Within RPBE, HfAuGa2(111) surface (P4/mmm) is found to have a hydrogen adsorption energy calculated with the RPBE functional of -0.02 eV, a sulfur adsorption energy calculated with the RPBE functional of -1.68 eV and a DFT-RPBE ΔΔE_ads(H − S) of 1.66 eV. LaNiZn(101) surface (Pnma) was studied in RPBE, where its hydrogen adsorption energy calculated with the RPBE functional equals -0.68 eV, its nitrogen adsorption energy calculated with the RPBE functional equals -0.95 eV and its DFT-RPBE ΔΔE_ads(H − N) equals 0.27 eV. Within RPBE, Ti6O (P-31c) is found to have a hydrogen adsorption energy calculated with the RPBE functional of -1.01 eV. The (001) surface of Ta12W4InSe7 (P4mm) (slab: large) was studied in RPBE (remark: relaxed again to a c axis 8% longer than its try's), where its hydrogen adsorption energy calculated with the RPBE functional equals 0.11 eV, its nitrogen adsorption energy calculated with the RPBE functional equals -1.40 eV and its DFT-RPBE ΔΔE_ads(H − N) equals 1.51 eV. NiFeTi3Mo17S39(001) surface (P1) was studied in RPBE (remark: relaxed again to a c axis 6% longer than its try's), where its hydrogen adsorption energy calculated with the RPBE functional equals -0.13 eV, its RPBE-calculated adsorption energy E_ads for OH equals -0.01 eV and its E_ads(H) − E_ads(OH) (RPBE) equals -0.12 eV. Within RPBE, the (001) surface of Ni3Sn2Si2 (P21/m) (slab: large) is found to have a hydrogen adsorption energy calculated with the RPBE functional of 0.30 eV. Within RPBE, Ta3Sn(001) surface (P4/nmm) (slab: large) is found to have a hydrogen adsorption energy calculated with the RPBE functional of -0.19 eV. D022 NbAl3(112) surface (I4/mmm) was studied in RPBE, where its hydrogen adsorption energy calculated with the RPBE functional equals -0.40 eV. NiAs-type PtBi(11-20) surface was studied in RPBE, where its hydrogen adsorption energy calculated with the RPBE functional equals -0.18 eV. Within RPBE, Ag2MnCrSe4(01-18) surface (R3m) (slab: large) is found to have a hydrogen adsorption energy calculated with the RPBE functional of 0.51 eV, a RPBE-calculated adsorption energy E_ads for CO of -0.63 eV and an E_ads(H) − E_ads(CO) (RPBE) of 1.14 eV. Within RPBE, orthorhombic TiNiSi(101) surface (slab: large) is found to have a hydrogen adsorption energy calculated with the RPBE functional of -0.79 eV. Within RPBE, Ta3Ru5 (Pbam) (slab: large) is found to have a hydrogen adsorption energy calculated with the RPBE functional of -0.77 eV. Within RPBE, Co19Ir5(0001) surface (R-3m) (slab: large) is found to have a hydrogen adsorption energy calculated with the RPBE functional of -0.17 eV, a sulfur adsorption energy calculated with the RPBE functional of -1.05 eV and a DFT-RPBE ΔΔE_ads(H − S) of 0.88 eV. Within RPBE, TaNi2Te2(010) surface (Pnma) is found to have a hydrogen adsorption energy calculated with the RPBE functional of -0.41 eV, a sulfur adsorption energy calculated with the RPBE functional of -1.50 eV and a DFT-RPBE ΔΔE_ads(H − S) of 1.09 eV. Within RPBE, the (001) surface of Mg5Pt6Tl (P4/nmm) (remark: relaxed again to a volume 9% larger than its try's) is found to have a hydrogen adsorption energy calculated with the RPBE functional of -0.15 eV. Within RPBE, the (111) surface of MoGaGe (Fdd2) (slab: large) is found to have a hydrogen adsorption energy calculated with the RPBE functional of -0.25 eV, a nitrogen adsorption energy calculated with the RPBE functional of -0.32 eV and a DFT-RPBE ΔΔE_ads(H − N) of 0.07 eV. Sr4NiOsO8(010) surface (Cmmm) (slab: large) was studied in RPBE, where its hydrogen adsorption energy calculated with the RPBE functional equals -1.58 eV. Within RPBE, Pd19Tl5(312) surface (Pmmm) is found to have a hydrogen adsorption energy calculated with the RPBE functional of -0.48 eV, a RPBE-calculated adsorption energy E_ads for OH of 0.76 eV and an E_ads(H) − E_ads(OH) (RPBE) of -1.24 eV. Li2NiSn(111) surface (F-43m) was studied in RPBE, where its hydrogen adsorption energy calculated with the RPBE functional equals -0.49 eV. Hf3Si3As2Te(101) surface (Pnma) was studied in RPBE, where its hydrogen adsorption energy calculated with the RPBE functional equals -0.59 eV, its RPBE-calculated adsorption energy E_ads for OH equals -1.74 eV and its E_ads(H) − E_ads(OH) (RPBE) equals 1.15 eV. Within RPBE, the (100) surface of ZrPtSn (F-43m) is found to have a hydrogen adsorption energy calculated with the RPBE functional of -0.39 eV. Within RPBE, the (111) surface of CoPd3 (Pm-3m) is found to have a hydrogen adsorption energy calculated with the RPBE functional of -0.29 eV, a RPBE-calculated adsorption energy E_ads for OH of 0.38 eV and an E_ads(H) − E_ads(OH) (RPBE) of -0.66 eV. The (121) surface of MnPd4 (I4/m) was studied in RPBE, where its hydrogen adsorption energy calculated with the RPBE functional equals -0.38 eV. Pd8Au7In3(331) surface (Cmmm) was studied in RPBE, where its hydrogen adsorption energy calculated with the RPBE functional equals -0.19 eV. TcPd6Au(001) surface (C2/m) was studied in RPBE, where its hydrogen adsorption energy calculated with the RPBE functional equals -0.35 eV, its RPBE-calculated adsorption energy E_ads for OH equals 0.57 eV and its E_ads(H) − E_ads(OH) (RPBE) equals -0.92 eV. Within RPBE, ScTiN2(001) surface (P4/nmm) (slab: large) is found to have a hydrogen adsorption energy calculated with the RPBE functional of 0.54 eV. ZrW3Zn(001) surface (P4mm) was studied in RPBE, where its hydrogen adsorption energy calculated with the RPBE functional equals -0.63 eV, its nitrogen adsorption energy calculated with the RPBE functional equals -3.15 eV and its DFT-RPBE ΔΔE_ads(H − N) equals 2.52 eV. Within RPBE, Ge34Sb5(001) surface (P-1) (remark: relaxed again to a volume 9% larger than its try's) is found to have a hydrogen adsorption energy calculated with the RPBE functional of -0.12 eV, a RPBE-calculated adsorption energy E_ads for OH of -0.10 eV and an E_ads(H) − E_ads(OH) (RPBE) of -0.02 eV. Within RPBE, Ta2Nb3V2B4C4(001) surface (Immm) is found to have a hydrogen adsorption energy calculated with the RPBE functional of 0.41 eV. Within RPBE, PtIn(0001) surface (P6/mmm) is found to have a hydrogen adsorption energy calculated with the RPBE functional of -0.32 eV, a sulfur adsorption energy calculated with the RPBE functional of -0.42 eV and a DFT-RPBE ΔΔE_ads(H − S) of 0.09 eV. Hf2GeAs3(001) surface (P-4m2) (slab: large) was studied in RPBE, where its hydrogen adsorption energy calculated with the RPBE functional equals -0.31 eV, its sulfur adsorption energy calculated with the RPBE functional equals -0.72 eV and its DFT-RPBE ΔΔE_ads(H − S) equals 0.41 eV. ZrSnGe(010) surface (Cmcm) was studied in RPBE, where its hydrogen adsorption energy calculated with the RPBE functional equals 0.11 eV.